Calculated properties

[LAK on r2SCAN geometries] non-crystalline Ga-Zn oxide of metal composition Ga:Zn = 2:1, Zn atom (bonded to 4 O; 3.45 Å from the defect) at an O vacancy with one H 2.6 Å away (charge -1; as H on metal; the missing O was bonded to 3 Ga; the metals nearest to the vacant site are Ga at 1.4 Å, Ga at 1.6 Å, Ga at 2.2 Å, Ga at 3.4 Å and Zn at 3.4 Å) (remark: such values missed their lab check; a learned potential made the glass; metals trap two of the electrons): nuclear quadrupole coupling constant C_Q of ⁶⁷Zn = -19.2 MHz
[HSE06 on r2SCAN geometries] a-In–Ga–Zn–O with cation ratio In:Ga:Zn = 3:2:1, Zn atom (bonded to 5 O; to 4 O without the defect; 2.27 Å from the defect) at interstitial H (charge +1; as a hydroxyl; nearest metals Zn at 2.3 Å, Ga at 2.4 Å, In at 2.6 Å, Ga at 3.0 Å and In at 3.0 Å) (remark: such values missed their lab check; a learned potential made the glass): nuclear quadrupole coupling constant C_Q of ⁶⁷Zn = -12.0 MHz
[HSE06 on r2SCAN geometries] amorphous In-Zn oxide (In:Zn = 1:1), Zn atom (bonded to 4 O; 3.70 Å from the defect) at interstitial H (charge -1; as a hydroxyl; nearest metals Zn at 2.6 Å, Zn at 2.6 Å, In at 2.7 Å, In at 2.7 Å and Zn at 3.0 Å) (remark: such values missed their lab check; a learned potential made the glass; it may ionize in a larger cell; metals trap two of the electrons, and in HSE06 such forms are almost never as stable as charge +1; includes a lasting rearrangement of the glass): nuclear quadrupole coupling constant C_Q of ⁶⁷Zn = 27.5 MHz
[LAK on r2SCAN geometries] non-crystalline In-Zn oxide of metal composition In:Zn = 1:5, Zn atom (with a share of the trapped electrons; neighbours O at 1.97, 2.04 and 2.10 Å; nearest metal Zn at 2.58 Å; 1.64 Å from the defect) at an O vacancy with one H 2.2 Å away (charge -1; as H on metal; the missing O was bonded to 4 Zn; the metals nearest to the vacant site are Zn at 1.6 Å, Zn at 1.6 Å, Zn at 1.9 Å, Zn at 2.3 Å and Zn at 3.4 Å) (remark: such values missed their lab check; a learned potential made the glass; it may ionize in a larger cell; metals trap two of the electrons, and in HSE06 such forms are almost never as stable as charge +1): nuclear quadrupole coupling constant C_Q of ⁶⁷Zn = -18.6 MHz, asymmetry parameter η of the electric field gradient tensor = 0.42
[HSE06 on r2SCAN geometries] non-crystalline Ga-Zn oxide of metal composition Ga:Zn = 1:1, Zn atom (bonded to 6 O at 2.00 to 2.27 Å), sample 4, generated by quenching, no defect introduced (remark: such values missed their lab check; a learned potential made the glass): nuclear quadrupole coupling constant C_Q of ⁶⁷Zn = 15.9 MHz
[r2SCAN meta-GGA] non-crystalline Ga-Zn oxide of metal composition Ga:Zn = 1:2, Zn atom (bonded to 4 O; 3.53 Å from the defect) at an O vacancy holding one H (charge -1; as H on metal; the missing O was bonded to 4 Zn; nearest metals Zn at 1.8 Å, Zn at 1.8 Å, Zn at 2.0 Å, Zn at 2.2 Å and Ga at 3.1 Å) (remark: such values missed their lab check; a learned potential made the glass; it may ionize in a larger cell; metals trap two of the electrons, and in HSE06 such forms are almost never as stable as charge +1): nuclear quadrupole coupling constant C_Q of ⁶⁷Zn = -19.6 MHz, asymmetry parameter η of the electric field gradient tensor = 0.84
[LAK on r2SCAN geometries] a-In–Ga–Zn–O with cation ratio In:Ga:Zn = 1:1:4, Zn atom (bonded to 4 O; 3.91 Å from the defect) at an O vacancy holding one H (charge -1; as H on metal; the missing O was bonded to 1 In and 2 Zn; nearest metals Zn at 1.6 Å, Zn at 1.8 Å, In at 1.8 Å, Zn at 2.8 Å and In at 2.9 Å) (remark: such values missed their lab check; a learned potential made the glass; metals trap two of the electrons, and in HSE06 such forms are almost never as stable as charge +1): nuclear quadrupole coupling constant C_Q of ⁶⁷Zn = -13.0 MHz
[LAK on r2SCAN geometries] non-crystalline Ga-Zn oxide of metal composition Ga:Zn = 1:5, Zn atom (bonded to 4 O; 2.92 Å from the defect) at an O vacancy holding one H (charge +1; as H on metal; the missing O was bonded to 5 Zn; nearest metals Zn at 2.1 Å, Zn at 2.1 Å, Zn at 2.4 Å, Zn at 2.4 Å and Zn at 2.8 Å) (remark: such values missed their lab check; a learned potential made the glass): nuclear quadrupole coupling constant C_Q of ⁶⁷Zn = 35.8 MHz
[LAK on r2SCAN geometries] a-In–Ga–Zn–O with cation ratio In:Ga:Zn = 1:1:2, Zn atom (bonded to 4 O; to 5 O without the defect; 2.43 Å from the defect) at an O vacancy (charge +2; the missing O was bonded to 1 Ga and 3 Zn; nearest metals Zn at 1.7 Å, Zn at 2.4 Å, Ga at 2.4 Å, Zn at 3.0 Å and Ga at 3.3 Å) (remark: such values missed their lab check; a learned potential made the glass; includes a lasting rearrangement of the glass): nuclear quadrupole coupling constant C_Q of ⁶⁷Zn = -21.3 MHz
[HSE06 on r2SCAN geometries] non-crystalline In-Zn oxide of metal composition In:Zn = 1:3, Zn atom (bonded to 4 O; 3.19 Å from the defect) at an O vacancy holding one H (charge -1; as H on metal; the missing O was bonded to 1 In and 3 Zn; nearest metals Zn at 1.3 Å, In at 2.0 Å, Zn at 2.1 Å, Zn at 2.3 Å and Zn at 3.1 Å) (remark: such values missed their lab check; a learned potential made the glass; it may ionize in a larger cell; metals trap two of the electrons, and in HSE06 such forms are almost never as stable as charge +1): nuclear quadrupole coupling constant C_Q of ⁶⁷Zn = 27.4 MHz
[LAK on r2SCAN geometries] a-In–Ga–Zn–O with cation ratio In:Ga:Zn = 1:4:1, Zn atom (bonded to 4 O; 3.50 Å from the defect) at interstitial H (charge +1; as a hydroxyl; nearest metals Ga at 2.3 Å, Ga at 2.4 Å, Ga at 2.7 Å, Ga at 3.0 Å and Ga at 3.0 Å) (remark: such values missed their lab check; a learned potential made the glass): nuclear quadrupole coupling constant C_Q of ⁶⁷Zn = -21.2 MHz
[LAK on r2SCAN geometries] non-crystalline In-Zn oxide of metal composition In:Zn = 1:2, Zn atom (bonded to 4 O; 2.12 Å from the defect) at an O vacancy (charge 0; the missing O was bonded to 5 Zn; nearest metals Zn at 1.7 Å, Zn at 1.8 Å, Zn at 2.0 Å, Zn at 2.1 Å and Zn at 2.5 Å) (remark: such values missed their lab check; a learned potential made the glass; it may ionize in a larger cell): nuclear quadrupole coupling constant C_Q of ⁶⁷Zn = 21.9 MHz